| compound | system | method | remark | 0 K thermochemical threshold energy [eV] |
|---|---|---|---|---|
| gas-phase dissociative electron attachment e⁻ + BMeBr2 → BMeBr⁻ + Br | - | CCSD(T)//ωB97X-D3(BJ) | not checked against measurements | 3.46 |
| the gas-phase dissociative ionization e⁻ + MoMe3 → MoMe2⁺ + CH3 + 2 e⁻ | - | r2SCAN-D4//ωB97X-D3(BJ) | not checked against measurements | 9.91 |
| gas-phase dissociative ionization e⁻ + SeH(SiMe3) → Se(SiMe3) + H⁺ + 2 e⁻ | - | PBE0-D3(BJ)//ωB97X-D3(BJ) | not checked against measurements | 16.84 |
| the gas-phase dissociative ionization e⁻ + InF3(thf) → InF3⁺ + THF + 2 e⁻ | thf: tetrahydrofuran | PBE0-D3(BJ)//ωB97X-D3(BJ) | not checked against measurements | 14.04 |
| gas-phase ion-pair formation e⁻ + SnHMe2 → SnHMe⁺ (rearranged) + CH3⁻ + e⁻ | - | B2GP-PLYP-D3(BJ)//ωB97X-D3(BJ) | not checked against measurements | 8.79 |
| the gas-phase ion-pair formation e⁻ + WCp(CO)2(NO) → WCp(CO)2⁺ + NO⁻ + e⁻ | - | r2SCAN-D4//ωB97X-D3(BJ) | not checked against measurements; a ground state's spin is unsure | 11.17 |
| dissociative attachment (e + AsH → As + H⁻, gas phase) | - | PBE0-D3(BJ)//ωB97X-D3(BJ) | not checked against measurements | 2.15 |
| gas-phase dissociative electron attachment e⁻ + nPrCHO → CH3CH2CH2CO + H⁻ | parent molecule: butanal | ωB97M-V//ωB97X-D3(BJ) | not checked against measurements | 2.98 |
| MoCl3(OH) + Cl⁻ channel of DEA to gaseous MoCl4(OH) | - | ωB97M-V//ωB97X-D3(BJ) | not checked against measurements | -1.51 |
| the gas-phase dissociative ionization e⁻ + Zr(NMe2)2(OH) → Zr(NMe2)2 + OH⁺ + 2 e⁻ | - | ωB97M-V//ωB97X-D3(BJ) | not checked against measurements; a ground state's spin is unsure; spin-contaminated | 18.57 |
| OsF2 + O⁻ channel of DEA to gaseous OsOF2 | - | CCSD(T)//ωB97X-D3(BJ) | not checked against measurements; some of this molecule's thresholds have a large triples correction | 4.24 |
| the gas-phase ion-pair formation e⁻ + Ru(allyl)I(CO)3 → RuI(CO)3⁻ + allyl⁺ + e⁻ | - | B2GP-PLYP-D3(BJ)//ωB97X-D3(BJ) | not checked against measurements | 7.56 |
| the gas-phase ion-pair formation e⁻ + SnMe(NMe2) → Sn(NMe2)⁺ + CH3⁻ + e⁻ | - | r2SCAN-D4//ωB97X-D3(BJ) | not checked against measurements | 8.78 |
| reaction Ge(NH2)4(g) + e⁻ → Ge(NH2)3⁺(g) + NH2(g) + 2e⁻ | - | PBE0-D3(BJ)//ωB97X-D3(BJ) | not checked against measurements | 9.69 |
| dissociative electron capture by gaseous Si(SiCl3)Cl2 to give Si(SiCl3)Cl⁻ and atomic chlorine | - | r2SCAN-D4//ωB97X-D3(BJ) | not checked against measurements | 1.23 |
| reaction PCl5(g) + e⁻ → PCl4⁺(g) + Cl⁻(g) + e⁻ | - | B2GP-PLYP-D3(BJ)//ωB97X-D3(BJ) | not checked against measurements | 5.62 |
| the gas-phase dissociative ionization e⁻ + In(SiH3) → In⁺ + SiH3 + 2 e⁻ | - | PBE0-D3(BJ)//ωB97X-D3(BJ) | not checked against measurements | 7.85 |
| reaction MoCl3(g) + e⁻ → MoCl2⁺(g) + Cl⁻(g) + e⁻ | - | r2SCAN-D4//ωB97X-D3(BJ) | not checked against measurements | 9.00 |
| gas-phase dissociative ionization e⁻ + SiCl2(NEt2) → SiCl2⁺ + NEt2 + 2 e⁻ | - | ωB97M-V//ωB97X-D3(BJ) | not checked against measurements | 11.72 |
| gas-phase dissociative ionization e⁻ + MnMe(CO)2 → Mn(CO)2⁺ + CH3 + 2 e⁻ | - | CCSD(T)//ωB97X-D3(BJ) | not checked against measurements | 8.76 |
| gas-phase dissociative electron attachment e⁻ + SnMeI → SnI⁻ + CH3 | - | PBE0-D3(BJ)//ωB97X-D3(BJ) | not checked against measurements | 0.72 |
| gas-phase dissociative ionization e⁻ + SiH3(hfac) → SiH2(hfac) + H⁺ + 2 e⁻ | hfac: hexafluoroacetylacetonato | ωB97M-V//ωB97X-D3(BJ) | not checked against measurements | 15.14 |
| the gas-phase dissociative electron attachment e⁻ + Si(nPr)(OMe)3 → Si(OMe)3⁻ + nPr | - | ωB97M-V//ωB97X-D3(BJ) | not checked against measurements | 2.54 |
| dissociative electron capture by gaseous SiH2(OSiH3) to give SiH(OSiH3)⁻ and atomic hydrogen | - | B2GP-PLYP-D3(BJ)//ωB97X-D3(BJ) | not checked against measurements | 1.81 |
| the gas-phase ion-pair formation e⁻ + SiMe2I2 → SiMeI2⁺ + CH3⁻ + e⁻ | - | B2GP-PLYP-D3(BJ)//ωB97X-D3(BJ) | not checked against measurements | 10.64 |
| process e⁻ + GaCl2(NH2) → GaCl2 + NH2⁻ (dissociative attachment, gas phase) | - | ωB97M-V//ωB97X-D3(BJ) | not checked against measurements | 3.00 |
| NbI3 + I⁻ channel of DEA to gaseous NbI4 | - | ωB97M-V//ωB97X-D3(BJ) | not checked against measurements | -0.34 |
| gas-phase ion-pair formation e⁻ + Fe(acac)2 → Fe(acac)⁺ + acac⁻ + e⁻ | acac: acetylacetonato | PBE0-D3(BJ)//ωB97X-D3(BJ) | not checked against measurements | 8.29 |
| gas-phase dissociative electron attachment e⁻ + InMe(OH)2 → InMe(OH) + OH⁻ | - | B2GP-PLYP-D3(BJ)//ωB97X-D3(BJ) | not checked against measurements | 1.97 |
| gas-phase dissociative ionization e⁻ + Al(OMe) → Al⁺ + OCH3 + 2 e⁻ | - | B2GP-PLYP-D3(BJ)//ωB97X-D3(BJ) | not checked against measurements | 10.93 |
| gas-phase dissociative ionization e⁻ + Ir(acac)(C4H6) → Ir(C4H6)⁺ + acac + 2 e⁻ | acac: acetylacetonato, ligand: butadiene | ωB97M-V//ωB97X-D3(BJ) | not checked against measurements | 11.38 |
| gas-phase electron-impact dissociative ionization e + SF5Cl → SF4Cl⁺ + F + 2e | - | r2SCAN-D4//ωB97X-D3(BJ) | not checked against measurements | 13.27 |